| Crystal | Symmetry | System | Method | Result |
|---|---|---|---|---|
| rock-salt lead selenide | Fm-3m | interstitial zinc atom (Zn_i) | r²SCAN+rVV10 | Bader charge of the Zn atom (defect charge +2) 0.71 e |
| δ-phase ZnCl2(100) | - | top Zn atom (originally bonded to 4 Cl) carrying 1 PEt3, in-plane supercell area: 1.82 nm2 | r²SCAN+rVV10 | Bader charge of the Zn atom 1.09 e; total Bader charge of the ligands 0.31 e; outward displacement of the Zn atom 0.66 Å; length of the Zn atom's shortest bond to the surface 2.40 Å; number of the Zn atom's remaining bonds to the surface 4 |